Calculated properties

A surface O atom (bonded to 3 Zn, and to Al of the adsorbate; 1.6 Å below the adsorbate-free surface's top heavy atom) beside intact adsorbed AlEt3 on pristine am-InGaZnO₄ surface (0.86 nm⁻² coverage) was studied in HSE06 ΔSCF on r²SCAN+rVV10 geometries (remark: its lab check passed, but had no case like this; one small patch, and a learned potential made the glass; at best metastable, as a reacted form is lower), where its oxygen 1s ionisation energy referred to the adsorbate-free surface's vacuum level after calibration against a single measured line equals 536.62 eV and its ΔE_B(O 1s) relative to the substrate line equals 0.57 eV.
The etch step (*Si)2(*SiH)Si(OH) + HF(g) → (*Si)(*SiH)SiF(OH) + *SiH (HF breaking the Si-Si back bond) on Si(100)-(2×1), with one OH and one H on each dimer, and every OH on the same side of the row (1.18 nm² cell) was studied in ωB97M-V//r²SCAN+rVV10 (remark: r2SCAN+rVV10 missed its lab check on barriers), where its E_a from the adsorbed state equals 1.91 eV, its TS energy relative to separated reactants equals 1.24 eV and its reverse barrier equals 2.17 eV.
Within r²SCAN, the carbon–silicon complex (C_{Si}–Si_{C}) in 4H-CSi (4H polytype, charge 0, Cs symmetry, local vibrational mode: the 3rd highest of 4, in a phonon gap) (remark: its lab check passed, but had no case like this) is found to have a harmonic isotopic shift Δν relative to ¹²C on ¹³C labeling of the defect's C atom of -3.1 cm^-1.
Within harmonic transition-state theory on RPBE//rev-vdW-DF2, cleavage of hydrogen from surface-bound CH₂OH, with CHOH and H both staying adsorbed, on NiSi₂(111) terminated by silicon is found to have a log10 k_f(200 °C) in s⁻¹ of -1.9, a log10 k_f(300 °C) in s⁻¹ of 0.6, a log10 k_f(400 °C) in s⁻¹ of 2.4 and a lg(k_rev/s⁻¹) at 300 °C, site-normalised, unit coverages of 8.2.
Within r²SCAN ΔSCF on r²SCAN+rVV10 geometries, a C atom (bonded to 3 H and Al, and to Ru of the surface; one of 2 alike) of intact adsorbed AlMe2(OiPr) on bare Ru(0001) slab (0.99 nm⁻² coverage) (remark: not checked against measurements; at best metastable, as a reacted form is lower) is found to have a C 1s core-level shift vs. C bonded to 3 H and Al in gaseous AlMe2(OiPr) (adsorbate-free surface work function added) of -1.03 eV, an initial-state part of the C 1s shift (relative to C bonded to 3 H and Al in gaseous AlMe2(OiPr), after adding the adsorbate-free surface's work function) of 1.85 eV and a final-state (screening) part of the C 1s shift (relative to C bonded to 3 H and Al in gaseous AlMe2(OiPr), after adding the adsorbate-free surface's work function) of -2.88 eV.
An O atom (bonded to 1 In and 3 Zn; 2.49 Å from the defect) at interstitial H (charge -1; as H on metal; nearest metals Zn at 1.7 Å, In at 1.9 Å, Zn at 2.3 Å, In at 2.7 Å and In at 3.3 Å) in amorphous phase of In-Ga-Zn-O with 3:1:1 cation stoichiometry was studied in r²SCAN (remark: not checked against measurements; a learned potential made the glass; usually not the lowest form at this charge; includes a lasting rearrangement of the glass; without the cell's charged background, about 0.2 eV higher per unit of positive charge; with the core hole its sign may differ), where its initial-state oxygen 1s core-electron binding energy minus its mean value in the film without defects equals 0.10 eV and its defect-induced initial-state shift in the O 1s binding energy of the same atom equals -0.13 eV.
gaseous Mo(C4H6)⁻ (sextet, anion of: (butadiene)molybdenum) was studied in PBE0-D3(BJ)//ωB97X-D3(BJ) (remark: the doublet is spin-contaminated, so the true gap may differ much; a ground state's spin is unsure), where its electronic spin-splitting energy, E(S = 1/2) − E(S = 5/2) equals 0.15 eV.
Within r²SCAN with HSE06 band edges, fluorine at an interstitial site (Fᵢ) in wurtzite BeO (space group P6₃mc) (remark: a lower state may be missing; such peaks were too low in GaN) is found to have a peak photon energy emitted if electron capture by the 0 charge state is radiative of 3.57 eV.
The band of the rock of NH2 bonded to two Mo (one mode per cell) at the reacting site after the step NH3 → NH2* + H* (NH3 dissociates at a bond to H) on bare molybdenum (110) substrate (cell area 1.1 nm²) was studied in rev-vdW-DF2 (remark: such values missed their lab check in r2SCAN+rVV10; the product may have lower forms), where its harm. freq. equals 612 cm^-1.
Within TASK on r²SCAN geometries, Si₃Ge (space group P-4m2) with 4.17% of the Si atoms replaced by Te (1.5×10²¹ cm⁻³) (ordered alloy, periodic array of neutral dopants, site beside 2 Si and 2 Ge, at the undoped r2SCAN lattice, site symmetry mm2, no spin-orbit coupling) (remark: not checked against measurements; another form is close in energy, and other methods may prefer it; the sampled k-points may miss some valleys) is found to have an electron Fermi energy (E_F − E_c) with the donors replaced by host atoms and their electrons compensated by jellium of 0.822 eV.
The reaction Hf(NMe2)4 → Hf(NMe2)3* + NMe2* (Hf(NMe2)4 = tetrakis(dimethylamido)hafnium) at a full inhibitor layer of 1-octanethiol (bound by OctSH → C8H17S* + ½ H2; 6.1 per nm²), less one molecule per cell, on bare Cu(111) (1.48 nm² cell, gas at 10 Pa) was studied in transition-state theory on r²SCAN+rVV10 (remark: not checked against measurements; a surface atom is drawn up, over an unknown barrier; from a constrained structure, not a true saddle; the final products' energy is unknown; the inhibitors move aside, over an unknown barrier; with estimated vibrations), where its log10(net TOF / s⁻¹) at 150 °C, without competing reactions equals -81.1, its log10(net TOF / s⁻¹) at 250 °C, without competing reactions equals -66.7 and its log10(net TOF / s⁻¹) at 350 °C, without competing reactions equals -56.8.
The reaction Ru(EtCp)(dmpd) → Ru(EtCp)* + dmpd* (Ru(EtCp)(dmpd) = (2,4-dimethylpentadienyl)(ethylcyclopentadienyl)ruthenium) at a full inhibitor layer of butylphosphonic acid (bound by BuPO3H2 → PC4H10O3* + ½ H2; 5.6 per nm²) on bare TiN(100) (1.78 nm² cell, gas at 10 Pa) was studied in transition-state theory on r²SCAN+rVV10 (remark: not checked against measurements; a structure isn't fully relaxed; a surface atom is drawn up, over an unknown barrier; from a constrained structure, not a true saddle; its electronic state is in doubt; with estimated vibrations), where its log10 of the frequency factor for reaction of the adsorbed molecule in s⁻¹ at 250 °C equals 13.6 and its log10(k/s⁻¹) from the adsorbed state at 250 °C equals -91.9.
Within LAK on r²SCAN geometries, a Zn atom (neighbours O at 1.87, 1.94, 2.00 and 2.10 Å; nearest metal Zn at 2.83 Å; 3.14 Å from the defect) at interstitial H (charge 0; as H on metal; nearest metals Zn at 1.7 Å, Zn at 2.0 Å, Zn at 2.0 Å, Zn at 2.7 Å and Zn at 3.1 Å) in In-Zn-O in the amorphous phase (In:Zn at. ratio 1:3) (remark: a learned potential made the glass; the structure isn't a minimum in HSE06; this form is never the stable one in HSE06) is found to have an integrated s spin density within the atom's PAW sphere of -0.002 electrons, a p spin population ρ_p inside the atom's PAW sphere of -0.002 electrons and a d-orbital spin population in the atom's PAW sphere of 0.004 electrons.
Within RPBE on rescaled r²SCAN geometries, a freestanding (112̄0) thin film (t = 1.17 nm) of hexagonal NTa (space group P6̄m2) (d = 8 ML, current parallel to [11̄00], T = 300 K) (remark: not checked against measurements; functionals differ widely on its moments) is found to have a ballistic conductance per width G/W at -0.2 eV relative to the Fermi level of 3.89 G₀/nm, a ballistic conductance per width G/W at -0.1 eV relative to the Fermi level of 3.03 G₀/nm, a ballistic conductance per width G/W at +0.1 eV relative to the Fermi level of 2.01 G₀/nm and a ballistic conductance per width G/W at +0.2 eV relative to the Fermi level of 2.75 G₀/nm.
CH₃O adsorbed on Si-terminated PtSi(011) (axes b < a < c) was studied in optB88-vdW//rev-vdW-DF2 (remark: the same calculation in rev-vdW-DF2 missed its lab check), where its formation energy (gas-phase references: CH₄, H₂O, H₂) equals -0.56 eV.
Interstitial Ru in 3R-MoS2 (space group R3m) was studied in DD-RSH-CAM (remark: a lower state may be missing; less sure for a partly filled d or f shell; a charge may not be stable; this method missed its lab check), where its (+2/+1) level relative to the valence band maximum equals 0.45 eV, its (+2/+1) level's depth below the conduction band minimum equals 0.93 eV, its (+1/0) level relative to the valence band maximum equals 0.63 eV, its (+1/0) level's depth below the conduction band minimum equals 0.75 eV, its (0/-1) level relative to the valence band maximum equals 1.16 eV and its (0/-1) level's depth below the conduction band minimum equals 0.22 eV.